{"compound": "VO", "space_group": "Pm-3m", "system": "double counting: following, bands: r2scan, kelvin: 600", "method": "r2SCAN+DMFT at 600 K", "relative change in ρ at one-tenth of the assumed scattering rate [%]": 76}
{"compound": "Fe3Co2NiSi2", "space_group": "P-4m2", "system": "double counting: fixed, bands: pbesol, kelvin: 600", "method": "PBEsol+DMFT at 600 K with a fixed double counting", "relative change in ρ at one-tenth of the assumed scattering rate [%]": 5, "DMFT power factor in the paramagnetic state at 600 K [μW/(cm K²)]": 4.3, "electronic contribution to the thermal conductivity of the paramagnetic phase at 600 K (DMFT) [W/(m K)]": 10.0}
{"compound": "ScMnPd2Sb2", "space_group": "P-4m2", "system": "u: 9.0, double counting: fixed, bands: r2scan, kelvin: 600", "method": "r2SCAN+DMFT at 600 K with U = 9 eV and a fixed double counting", "relative change in ρ at one-tenth of the assumed scattering rate [%]": 20, "DMFT power factor in the paramagnetic state at 600 K [μW/(cm K²)]": 1.8, "electronic contribution to the thermal conductivity of the paramagnetic phase at 600 K (DMFT) [W/(m K)]": 8.5}
{"compound": "Sr7LaV4O16", "space_group": "P4mm", "system": "double counting: fixed, bands: r2scan, kelvin: 600", "method": "r2SCAN+DMFT at 600 K with a fixed double counting", "relative change in ρ at one-tenth of the assumed scattering rate [%]": 46}
{"compound": "Na4Ca4Mn8Sn3Sb5", "space_group": "P4mm", "system": "double counting: fixed, bands: r2scan, kelvin: 600", "method": "r2SCAN+DMFT at 600 K with a fixed double counting", "relative change in ρ at one-tenth of the assumed scattering rate [%]": 6, "DMFT power factor in the paramagnetic state at 600 K [μW/(cm K²)]": 0.7, "electronic contribution to the thermal conductivity of the paramagnetic phase at 600 K (DMFT) [W/(m K)]": 1.4}
{"compound": "CoPt2", "space_group": "Immm", "system": "double counting: fixed, bands: r2scan, kelvin: 600", "method": "r2SCAN+DMFT at 600 K with a fixed double counting", "relative change in ρ at one-tenth of the assumed scattering rate [%]": 35, "electronic contribution to the thermal conductivity of the paramagnetic phase at 600 K (DMFT) [W/(m K)]": 46.6}
{"compound": "Zr7MnCo12CuSn7", "space_group": "F-43m", "system": "double counting: fixed, bands: r2scan, kelvin: 600", "method": "r2SCAN+DMFT at 600 K with a fixed double counting", "relative change in ρ at one-tenth of the assumed scattering rate [%]": 5, "DMFT power factor in the paramagnetic state at 600 K [μW/(cm K²)]": 9.8, "electronic contribution to the thermal conductivity of the paramagnetic phase at 600 K (DMFT) [W/(m K)]": 2.1}
{"compound": "Fe5O8", "space_group": "R-3m", "system": "double counting: following, bands: pbesol, kelvin: 600", "method": "PBEsol+DMFT at 600 K", "relative change in ρ at one-tenth of the assumed scattering rate [%]": 21, "DMFT power factor in the paramagnetic state at 600 K [μW/(cm K²)]": 0.9, "electronic contribution to the thermal conductivity of the paramagnetic phase at 600 K (DMFT) [W/(m K)]": 0.9}
{"compound": "Mn5Fe2", "space_group": "Cmmm", "system": "double counting: fixed, bands: r2scan, kelvin: 600", "method": "r2SCAN+DMFT at 600 K with a fixed double counting", "relative change in ρ at one-tenth of the assumed scattering rate [%]": 6, "DMFT power factor in the paramagnetic state at 600 K [μW/(cm K²)]": 0.5, "electronic contribution to the thermal conductivity of the paramagnetic phase at 600 K (DMFT) [W/(m K)]": 13.5}
{"compound": "CoWN2", "space_group": "P6_3/mmc", "system": "double counting: following, bands: r2scan, kelvin: 600", "method": "r2SCAN+DMFT at 600 K", "relative change in ρ at one-tenth of the assumed scattering rate [%]": 23, "electronic contribution to the thermal conductivity of the paramagnetic phase at 600 K (DMFT) [W/(m K)]": 5.8}
{"compound": "Mn4Fe", "space_group": "P2_13", "system": "double counting: fixed, bands: r2scan, kelvin: 600", "method": "r2SCAN+DMFT at 600 K with a fixed double counting", "relative change in ρ at one-tenth of the assumed scattering rate [%]": 0.00, "DMFT power factor in the paramagnetic state at 600 K [μW/(cm K²)]": 0.1, "electronic contribution to the thermal conductivity of the paramagnetic phase at 600 K (DMFT) [W/(m K)]": 10.4}
{"compound": "NiPtO2", "space_group": "R-3m", "system": "double counting: following, bands: r2scan, kelvin: 600", "method": "r2SCAN+DMFT at 600 K", "relative change in ρ at one-tenth of the assumed scattering rate [%]": 84}
{"compound": "FeNiB2", "space_group": "Pmc2_1", "system": "double counting: fixed, bands: r2scan, kelvin: 600", "method": "r2SCAN+DMFT at 600 K with a fixed double counting", "relative change in ρ at one-tenth of the assumed scattering rate [%]": 57}
{"compound": "Fe4AsTe3", "space_group": "P-43m", "system": "u: 9.0, double counting: fixed, bands: r2scan, kelvin: 600", "method": "r2SCAN+DMFT at 600 K with U = 9 eV and a fixed double counting", "relative change in ρ at one-tenth of the assumed scattering rate [%]": 2, "DMFT power factor in the paramagnetic state at 600 K [μW/(cm K²)]": 0.0, "electronic contribution to the thermal conductivity of the paramagnetic phase at 600 K (DMFT) [W/(m K)]": 4.7}
{"compound": "HfTa3Fe5Sb4", "space_group": "R3m", "system": "double counting: fixed, bands: r2scan, kelvin: 600", "method": "r2SCAN+DMFT at 600 K with a fixed double counting", "relative change in ρ at one-tenth of the assumed scattering rate [%]": 20, "electronic contribution to the thermal conductivity of the paramagnetic phase at 600 K (DMFT) [W/(m K)]": 0.5}
{"compound": "MgMnB4", "space_group": "Pbam", "system": "double counting: fixed, bands: r2scan, kelvin: 600", "method": "r2SCAN+DMFT at 600 K with a fixed double counting", "relative change in ρ at one-tenth of the assumed scattering rate [%]": 21, "electronic contribution to the thermal conductivity of the paramagnetic phase at 600 K (DMFT) [W/(m K)]": 4.0}
{"compound": "Co5Pt2", "space_group": "C2/m", "method": "r2SCAN+DMFT at 600 K with a fixed double counting", "relative change in ρ at one-tenth of the assumed scattering rate [%]": 36, "electronic contribution to the thermal conductivity of the paramagnetic phase at 600 K (DMFT) [W/(m K)]": 46.0}
{"compound": "Tb5Fe12Sb7", "space_group": "P4/mmm", "system": "double counting: fixed, bands: r2scan, kelvin: 600", "method": "r2SCAN+DMFT at 600 K with a fixed double counting", "relative change in ρ at one-tenth of the assumed scattering rate [%]": 16, "DMFT power factor in the paramagnetic state at 600 K [μW/(cm K²)]": 0.3, "electronic contribution to the thermal conductivity of the paramagnetic phase at 600 K (DMFT) [W/(m K)]": 6.0}
{"compound": "ErCoGe", "space_group": "P-62m", "system": "j: 1.0, double counting: fixed, bands: r2scan, kelvin: 600", "method": "r2SCAN+DMFT at 600 K with J = 1 eV and a fixed double counting", "relative change in ρ at one-tenth of the assumed scattering rate [%]": 53}
{"compound": "TiTa4Fe6Sb5", "space_group": "R3m", "method": "r2SCAN+DMFT at 600 K with a fixed double counting", "relative change in ρ at one-tenth of the assumed scattering rate [%]": 1, "electronic contribution to the thermal conductivity of the paramagnetic phase at 600 K (DMFT) [W/(m K)]": 0.2}
{"compound": "CsFe3Te3", "space_group": "P-3", "system": "double counting: fixed, bands: r2scan, kelvin: 600", "method": "r2SCAN+DMFT at 600 K with a fixed double counting", "relative change in ρ at one-tenth of the assumed scattering rate [%]": 2, "DMFT power factor in the paramagnetic state at 600 K [μW/(cm K²)]": 0.2, "electronic contribution to the thermal conductivity of the paramagnetic phase at 600 K (DMFT) [W/(m K)]": 2.2}
{"compound": "Ti2Co3Sn2", "space_group": "R3m", "system": "double counting: fixed, bands: r2scan, kelvin: 600", "method": "r2SCAN+DMFT at 600 K with a fixed double counting", "relative change in ρ at one-tenth of the assumed scattering rate [%]": 24, "electronic contribution to the thermal conductivity of the paramagnetic phase at 600 K (DMFT) [W/(m K)]": 2.5}
{"compound": "D019 Co3Pt", "space_group": "P63/mmc", "system": "double counting: fixed, bands: r2scan, kelvin: 300", "method": "r2SCAN+DMFT at 300 K with a fixed double counting", "relative change in ρ at one-tenth of the assumed scattering rate [%]": 27, "electronic contribution to the thermal conductivity of the paramagnetic phase at room temperature (DMFT) [W/(m K)]": 24.6}
{"compound": "V2MnCo2NiSb3", "space_group": "Imm2", "system": "double counting: fixed, bands: r2scan, kelvin: 600", "method": "r2SCAN+DMFT at 600 K with a fixed double counting", "relative change in ρ at one-tenth of the assumed scattering rate [%]": 37, "DMFT power factor in the paramagnetic state at 600 K [μW/(cm K²)]": 31.6, "electronic contribution to the thermal conductivity of the paramagnetic phase at 600 K (DMFT) [W/(m K)]": 1.8}
{"compound": "TiVMn3Fe4Si3", "space_group": "P3m1", "system": "j: 0.95, double counting: fixed, bands: r2scan, kelvin: 600", "method": "r2SCAN+DMFT at 600 K with J = 0.95 eV and a fixed double counting", "relative change in ρ at one-tenth of the assumed scattering rate [%]": 74}
{"compound": "Cu2V6O15", "space_group": "P-1", "method": "r2SCAN+DMFT at 600 K", "relative change in ρ at one-tenth of the assumed scattering rate [%]": 39, "electronic contribution to the thermal conductivity of the paramagnetic phase at 600 K (DMFT) [W/(m K)]": 0.9}
{"compound": "Ba3Ti3H2O7", "space_group": "P4/mmm", "system": "double counting: fixed, bands: r2scan, kelvin: 600", "method": "r2SCAN+DMFT at 600 K with a fixed double counting", "relative change in ρ at one-tenth of the assumed scattering rate [%]": 60}
{"compound": "L12 TaCo3", "space_group": "Pm-3m", "system": "double counting: fixed, bands: r2scan, kelvin: 600", "method": "r2SCAN+DMFT at 600 K with a fixed double counting", "relative change in ρ at one-tenth of the assumed scattering rate [%]": 85}
{"compound": "CuRhRuO4", "space_group": "Imma", "system": "double counting: following, bands: r2scan, kelvin: 600", "method": "r2SCAN+DMFT at 600 K", "relative change in ρ at one-tenth of the assumed scattering rate [%]": 62}
{"compound": "MnFeSi2", "space_group": "P2_1", "system": "double counting: fixed, bands: r2scan, kelvin: 600", "method": "r2SCAN+DMFT at 600 K with a fixed double counting", "relative change in ρ at one-tenth of the assumed scattering rate [%]": 40, "DMFT power factor in the paramagnetic state at 600 K [μW/(cm K²)]": 2.9, "electronic contribution to the thermal conductivity of the paramagnetic phase at 600 K (DMFT) [W/(m K)]": 4.8}
{"compound": "LiNi3O4", "space_group": "Pm-3m", "system": "double counting: following, bands: r2scan, kelvin: 600", "method": "r2SCAN+DMFT at 600 K", "relative change in ρ at one-tenth of the assumed scattering rate [%]": 6, "electronic contribution to the thermal conductivity of the paramagnetic phase at 600 K (DMFT) [W/(m K)]": 3.8}
{"compound": "antiperovskite Mn3NiN", "space_group": "Pm-3m", "system": "double counting: fixed, bands: r2scan, kelvin: 600", "method": "r2SCAN+DMFT at 600 K with a fixed double counting", "relative change in ρ at one-tenth of the assumed scattering rate [%]": 1, "DMFT power factor in the paramagnetic state at 600 K [μW/(cm K²)]": 0.0, "electronic contribution to the thermal conductivity of the paramagnetic phase at 600 K (DMFT) [W/(m K)]": 8.0}